ωB97M-V//ωB97X-D3(BJ) gives the gas-phase silylation Al(CH3)2Cl + SiHCl3 → Al(SiCl3)(CH3)Cl + CH4 (remark: not checked against measurements) an activation enthalpy ΔH‡ at 298 K for the singlet pathway from isolated reactants of 143.0 kJ/mol.
harmonic transition-state theory on r2SCAN+rVV10//rev-vdW-DF2 predicts that the decomposition of surface-bound MoF6 to surface-bound MoF5 and fluorine adatom on Mo(110) (remark: the same calculation in rev-vdW-DF2 missed its lab check on barriers; the saddle is mainly another motion than the bond's breaking) has a common logarithm of the rate constant of the back reaction in s⁻¹ per site, at 300 °C and unit coverages of -7.8 and a log10 of the reactive uptake coefficient per gas-surface collision at T = 300 °C of 0.0.
r2SCAN+rVV10 predicts that the reaction Br(g) → Br(surface) on initially bare Cu(110), after adsorbing 5.6 Br per nm² (0.72 nm² cell) (remark: this method missed its lab check) has a mean energy of reaction for building up this coverage from zero of -3.58 eV.
HSE06 predicts that an O vacancy near the interface of Hf0.5Zr0.5O2/SiO2 on the Si(001) substrate (2.6 Å into the amorphous SiO2 from interface 3, the second interface of SiO2 with Hf0.5Zr0.5O2, at a site bonded to 1 Hf + 1 Si) (remark: one site in one model) has a net spin moment, q = +2 of 0.00 Bohr magnetons and a shortest interatomic distance across the vacant site, Si-Hf, for charge state q = +2 of 4.60 Å.
harmonic transition-state theory on r2SCAN+rVV10//rev-vdW-DF2 predicts that the reaction HCN* → CH* + N* on N-terminated ε-TaN(10-11) (remark: the same calculation in rev-vdW-DF2 missed its lab check on barriers; the barrier may be too low, as DFT didn't follow the whole path) has a log10(k1/s⁻¹), forward step, T = 200 °C of -9.7, a log10(k1/s⁻¹), forward step, T = 300 °C of -5.6, a log10(k1/s⁻¹), forward step, T = 400 °C of -2.8, a common logarithm of the rate constant of the back reaction in s⁻¹ per site, at 300 °C and unit coverages of -10.1 and a log10 of the reactive uptake coefficient per gas-surface collision at T = 300 °C of 0.0.
r2SCAN ΔSCF predicts that a Ga atom (with a share of the trapped electrons; neighbours O at 1.88, 1.90 and 1.94 Å; nearest metal Ga at 2.52 Å; 1.66 Å from the defect) at an O vacancy (charge 0; the missing O was bonded to 3 Ga; nearest metals Ga at 1.5 Å, Ga at 1.7 Å, Ga at 2.6 Å, Ga at 3.4 Å and Zn at 3.4 Å) in amorphous 1:2:1 indium-gallium-zinc oxide (remark: not checked against measurements; a learned potential made the glass) has a gallium 2p core-level binding energy minus its mean value in the film without defects of -0.22 eV.
B2GP-PLYP-D3(BJ)//ωB97X-D3(BJ) predicts that gaseous LaMe (name: methyllanthanum) (remark: not checked against measurements; spin-contaminated) has a vertical electron affinity (VEA) of 0.45 eV, an electron affinity E(optimized neutral) − E(optimized anion) of 0.53 eV and a first VDE of the corresponding monoanion of 0.56 eV.
PBEsol ΔSCF on r2SCAN+rVV10 geometries predicts that a C atom (bonded to 3 H and C; one of 3 alike) of intact adsorbed tBuCOOH on amorphous HfO2 surface at a coverage of 6.7 OH per nm² (adsorption density 0.84 nm⁻²) (remark: not checked against measurements; one small patch, and a learned potential made the glass; at best metastable, as a reacted form is lower) has a core-level C 1s binding-energy shift (relative to C bonded to 3 H and C in gaseous tBuCOOH) of -1.15 eV.
harmonic transition-state theory on rev-vdW-DF2 predicts that the decomposition of surface-bound BF3 to surface-bound BF2 and fluorine adatom on Rh(111) (remark: this method missed its lab check on barriers) has a log10(k1/s⁻¹), forward step, T = 200 °C of 0.8, a log10(k1/s⁻¹), forward step, T = 300 °C of 2.7, a log10(k1/s⁻¹), forward step, T = 400 °C of 4.0, a common logarithm of the rate constant of the back reaction in s⁻¹ per site, at 300 °C and unit coverages of 11.2 and a log10 of the reactive uptake coefficient per gas-surface collision at T = 300 °C of -10.3.
RPBE ΔSCF on r2SCAN+rVV10 geometries predicts that a C atom (bonded to O and 2 C) of gaseous phenol (isolated gas-phase molecule) has an EB(C 1s) (E_vac = 0, calibrated to one experimental line) of 291.90 eV and a C 1s binding energy shift relative to C bonded to 4 H in gas-phase CH4 of 1.06 eV.
r2SCAN+rVV10 gives a vacuum-separated ZrO2 (011) slab containing 8 cation layers and constructed from the monoclinic structure (space group P21/c) (HCl adsorbed on both faces, 3 per 38 Å² on each) (remark: not checked against measurements) a mean nearest-neighbor cation–anion distance in cation layer 1 from the surface (two-face average) of 2.241 Å, a mean nearest-neighbor cation–anion distance in cation layer 2 from the surface (two-face average) of 2.156 Å, a mean nearest-neighbor cation–anion distance in cation layer 3 from the surface (two-face average) of 2.140 Å and a mean nearest-neighbor cation–anion distance in cation layer 4 from the surface (two-face average) of 2.138 Å.
ωB97M-V/SMD//B3LYP-D4 with no outer waters gives the uncharged aqueous species [Ga(C6H5O7)(H2O)3] (octahedral, singlet, ligand bound by 1 alcohol O and 2 carboxyl O, protonated at carboxyl O; ligand, in any protonation state: citrate) a Wiberg bond order from Ga to the ligand's alcohol O of 0.50, a lowest Ga–O(carboxyl) Wiberg bond index of 0.43, a largest Wiberg index of the Ga–O bonds to carboxyl donor atoms of 0.46, a smallest WBI between Ga and a coordinated water molecule of 0.35 and a WBI_max(Ga–OH₂) of 0.37.
scalar-relativistic PBE0 predicts that a pair of neutral H and Sb atoms in vacuum (lowest state found, impact parameter b = 0, vs. Ecm) (remark: not checked against measurements) has a distance of closest approach at 1 eV of 1.226 Å, a distance of closest approach at 3 eV of 1.147 Å, a distance of closest approach at 10 eV of 0.986 Å, a distance of closest approach at 30 eV of 0.778 Å, a distance of closest approach at 100 eV of 0.534 Å and a distance of closest approach at 300 eV of 0.3573 Å.
r2SCAN+rVV10 predicts that the reaction O-H* + O-SiMe2(NMe2)* → (O)2SiMe2* + HNMe2 (later ligand exchange; following O-H* + SiMe2(NMe2)2 → O-SiMe2(NMe2)* + HNMe2; the grafted Si is bonded to one O of the surface) on OH-terminated amorphous InGaZnO4 (6.9 OH/nm²) (surface cell area 1.16 nm²) (remark: this method missed its lab check on barriers; a higher saddle may lie on the way; may be largely strain; one patch of a glass that a learned potential made; the saddle covers only part of the step) has an E_act of 1.15 eV.
detailed balance with unit sticking on RPBE//rev-vdW-DF2 gives CO adsorbed on Ru(10-11) (remark: the same calculation in rev-vdW-DF2 missed its lab check on binding energies) a lg(k_des/s⁻¹) at T = 200 °C of -0.9, a lg(k_des/s⁻¹) at T = 300 °C of 2.0 and a lg(k_des/s⁻¹) at T = 400 °C of 4.0.
scalar-relativistic r2SCAN gives a pair of neutral S and Kr atoms in vacuum (sign convention: + for a positive Kr end, state: lowest found) a net electric dipole at a pair distance of 3 Å of 0.66 D and a net electric dipole at a pair distance of 3.25 Å of 0.40 D.